DFT results

Q: What does r²SCAN give for Zr10Sb7 (Pmma, No. 51) (nonmagnetic calculation)?
A: The volume is 22 Å³ per atom.

Q: What does the study of a defect in HSE06 (with r²SCAN's lattice and size correction) give for a Mg interstitial defect in Ho3ONSe2 (C2/m, No. 12) (remark: 4f levels left out)?
A: The defect's donor level by HSE06, below the conduction-band bottom is 0.19 eV, the defect's acceptor level by HSE06, above the valence-band top is 2.80 eV and the defect's deepest level by HSE06, from the nearer band edge is 0.42 eV.

Task: estimate the r²SCAN result for the (101) surface plane of CaCu2Si (Pnma, No. 62) (remark: on (101), with the saddle 0.64 eV below the gas).
Answer: barrier to splitting gaseous H2O in r2SCAN 0.00 eV

Task: estimate the HSE06 result for Ba2InO3Cl (P4/nmm, No. 129).
Answer: computed least direct gap 4.09 eV and computed band gap with spin-orbit coupling 3.39 eV

Task: estimate the r²SCAN result for the (001) surface plane of Ti2Nb2C3 (C2/m, No. 12).
Answer: work function 3.4 eV

Task: estimate the r²SCAN result for Pt5Ge2 (C2/c).
Answer: volume 16 Å³ per atom

Task: estimate the r²SCAN result for Fe2Ir (I4/mmm, No. 139).
Answer: formation energy -0.2 eV per atom

Q: What does r²SCAN+rVV10 give for Ca5Ni9P7 (P-6)?
A: The magnetic moment is 0.0 μB per atom.

Task: estimate the r²SCAN result for MnRu5Al4 (P4/mmm, No. 123).
Answer: shear modulus 123 GPa and Young's modulus 311 GPa

Q: What does r²SCAN, against HSE06's band edges give for a substitutional Mn impurity at the Ti site in PX-phase PbTiO3?
A: The defect's donor level, below the conduction-band bottom is 3.00 eV, the defect's acceptor level, above the valence-band top is 2.20 eV and the defect's deepest level, from the nearer band edge is 1.32 eV.

Q: What does r²SCAN give for Zr5O2N5 (C2/m, No. 12)?
A: The formation energy is -2.3 eV per atom.

Task: estimate the r²SCAN+rVV10 result for LiHf5Te10 (P-1, No. 2).
Answer: magnetic moment 0.0 μB per atom